First-principles data

1. SnNb₂SSe₅ (P3m1, No. 156): rVV10 stiffness matrix element C33 47.65 GPa, stiffness matrix element C44 11.16 GPa, Voigt-Reuss-Hill Poisson ratio ν_VRH 0.261
2. ScTi2Al4 (I4/mmm): PBEsol stiffness matrix element C33 169.1 GPa, stiffness matrix element C44 80.04 GPa, Voigt-Reuss-Hill Poisson ratio ν_VRH 0.228, polycrystalline longitudinal sound velocity 7.557 km s⁻¹, transverse wave speed c_T in a polycrystalline solid 4.485 km s⁻¹, Debye temperature from elastic wave velocities 573.1 K
3. Ti5Nb (P6/mmm): HSE06 stiffness matrix element C33 309.5 GPa, stiffness matrix element C44 64.81 GPa, ω_max(Γ) of the simulation cell 323.4 cm^-1, Voigt-Reuss-Hill Poisson ratio ν_VRH 0.296, polycrystalline longitudinal sound velocity 6.425 km s⁻¹, transverse wave speed c_T in a polycrystalline solid 3.460 km s⁻¹
4. Th₂As₂Se (P3̄m1, No. 164): r²SCAN stiffness matrix element C33 77.24 GPa, stiffness matrix element C44 46.66 GPa, Voigt-Reuss-Hill Poisson ratio ν_VRH 0.386, polycrystalline longitudinal sound velocity 3.543 km s⁻¹, transverse wave speed c_T in a polycrystalline solid 1.528 km s⁻¹, Debye temperature from elastic wave velocities 170.0 K